Simulation summary

F⁻ formation from gaseous PtOF by electron-induced ion-pair dissociation, leaving PtO⁺ | CCSD(T)//ωB97X-D3(BJ) (remark: not checked against measurements; a ground state's spin is unsure) | thermochemical onset at 0 K: 10.35 eV